## ordered Ge0.125Si0.875C (R3m, #160)
r2SCAN results
formation energy: -0.26 eV/atom

## WNbTaC3 (P3m1, #156)
r2SCAN results
formation energy: -0.40 eV/atom

## GeInSb3S7 (P3m1, #156)
rVV10 results
formation energy: -0.43 eV/atom

## Mn2CrBSi (I4/mcm, #140)
PBE results
formation energy: -0.12 eV/atom